DFT results

Formula & Space group & Case & Method & Remark & ²⁵Mg Fermi contact term a_iso [MHz] & ²⁵Mg axial hyperfine parameter b (A∥ = a + 2b) [MHz] \\
\hline
MgO & Fm3̄m & nickel dopant on a magnesium site, charge 0, spin 1, about Oh symmetry, nucleus: Mg with 6 O at 2.10 Å, 4.21 Å from the atom with the most spin, mean of 6 alike & PBEsol on HSE06 geometries & the isotropic part lacks core polarization & -1.27 & -0.18 \\